*MoCl5 + *SiI3 → *MoCl4 + *SiClI3 on Si-terminated Mo5Si3(110); rev-vdW-DF2 (remark: the saddle has no imaginary mode on a rigid slab; further bonds break past the saddle); Mo-Cl bond length in the transition state (breaking bond) 2.48 Å; Cl-Si bond length in the transition state (forming bond) 3.20 Å; net charge on the adsorbate at the saddle point (Bader partitioning) -1.90 e; change in forward activation energy on including zero-point energy 0.01 eV